Simulation summary

Task: estimate the PBEsol result for BaB2GeO6 (space group R-3).
Answer: E_form -2.5 eV atom⁻¹

Task: estimate the r²SCAN result for In2Al2PAs3 (space group Cm) (remark: doubtful).
Answer: static relative permittivity 12

Q: What does r²SCAN give for Cu3AsSe4 (space group P-43m)?
A: The volume per atom is 21 Å³/atom.

Task: estimate the r²SCAN result for Zn5CaO6 (space group P31m).
Answer: effective mass of electrons 0.25 mₑ

Task: estimate the MS2 result for FrBrCl (space group C2/m) (remark: doubtful: it includes the strain energy of another functional's geometry).
Answer: E_form -1.4 eV atom⁻¹

Task: estimate the r²SCAN result for Ni2Se (space group Cmcm).
Answer: calculated band gap 0.0 eV

Task: estimate the LDA (VWN) result for Ga2Ti6C (space group P4/mmm) (+2% uniaxial strain along [001], other dimensions held).
Answer: density of states within about 0.2 eV of the Fermi energy 1.074 states/eV per atom

Task: estimate the r2SCAN+D3(BJ)-ATM result for TlCaO6Br (space group P312) (remark: without LO-TO splitting).
Answer: highest-frequency Γ mode without LO–TO splitting 644 cm⁻¹